Simulation summary

GaAs (gallium monoarsenide), vacant Ga site, S = 3/2 center, net charge 0, symmetry ~C3v
functional: r2SCAN on HSE06 geometries
net spin magnetization summed over all As sites: 2.60 electrons
net spin magnetization summed over all Ga sites: 0.40 electrons

α-quartz silicon(IV) oxide (P3221), complex of As on the Si site and N on the O site, +1 charge state, S = 1/2, symmetry close to C1
functional: r2SCAN on HSE06 geometries
net spin magnetization summed over all As sites: 0.00 electrons
net spin magnetization summed over all N sites: 0.86 electrons
net spin magnetization summed over all O sites: 0.14 electrons
net spin magnetization summed over all Si sites: -0.01 electrons

4H-carborundum, complex of As on the Si site and O on the C site, 4H host, C-sublattice h site and Si-sublattice k site, +2 charge state, spin-1/2, near-Cs symmetry
functional: PBEsol on HSE06 geometries
net spin magnetization summed over all As sites: 0.39 electrons
net spin magnetization summed over all C sites: 0.35 electrons
net spin magnetization summed over all O sites: 0.11 electrons
net spin magnetization summed over all Si sites: 0.16 electrons